Calculated properties

r2SCAN+rVV10 predicts that Ba₂AgS₂I₂ (I4/mmm) has an electrons per atom (filled shells, I 5p) of 5.7 and a band centre from the Fermi level (filled shells, I 5p) of -2.25 eV. r²SCAN predicts that Na2RuNbO6 (P21/c) has a states at the Fermi level per eV per atom of its element (Ru 4d) of 0.11, a states at the Fermi level per eV per atom of its element (Nb 4d) of 0.010 and a states at the Fermi level per eV per atom of its element (O 2p) of 0.025.